Computed values

transition-state theory on HSE06-D3(BJ)//r²SCAN+rVV10 with a CCSD(T) cluster correction run on α-cristobalite SiO2 (101) slab, NH2 coverage 4.9 nm⁻², etch step (*O)3Si(NH2) + HCl(g) → (*O)2SiCl(NH2) + *OH (HCl breaking the Si-O back bond), 1.63 nm² cell (remark: r2SCAN+rVV10 missed its lab check on barriers; a higher saddle may lie on the way; the surface is metastable, as it has a lower form) finished: log10 of the reaction rate per free site in s⁻¹ from the gas phase at 1 Torr and 25 °C = -21.4, log10 of the reaction rate per free site in s⁻¹ from the gas phase at 1 Torr and 250 °C = -11.4, log10 of the reaction rate per free site in s⁻¹ from the gas phase at 1 Torr and 600 °C = -6.0